titania (TiO2) (#87) by PBEsol → a-axis lattice constant 8.663 Å, c lattice constant 3.762 Å [lab value: a = 10.18, c = 2.97 Å (TiO2-H (hollandite))]
Zr2SeTe3 (#156), biaxially strained by -0.5% in the (0001) plane by rev-vdW-DF2 → a-axis lattice constant 3.834 Å, c lattice constant 13.62 Å
AlI3O9 (#173) by r2SCAN → a-axis lattice constant 9.020 Å, c lattice constant 5.245 Å, crystal density 4.957 g/cm^3, avg. NN distance rNN 1.821 Å, mean separation ⟨d⟩ between aluminum and its 6 closest neighbors 1.905 Å
low cristobalite (silicon dioxide) by PBE → a-axis lattice constant 5.083 Å, c lattice constant 7.098 Å, crystal density 2.176 g/cm^3, avg. NN distance rNN 1.626 Å, closest atom–atom distance 1.626 Å [lab value: a = 4.973, c = 6.924 Å (α-cristobalite), density 2.26 g/cm³ (cristobalite, X-ray density, phase in fly ash sintered at 1200 C, X-ray diffraction)]